crystal  method  distance to the nearest Mo atom (at its lowest site) [Å]  height above the clean surface's outermost atom (at its lowest site) [Å]  Bader charge (at its lowest site) [e]  magnitude of its Hirshfeld spin moment (at its lowest site) [μB]
Si adatom on Mo(100)  PBEsol  2.51  1.19  -0.47  0.00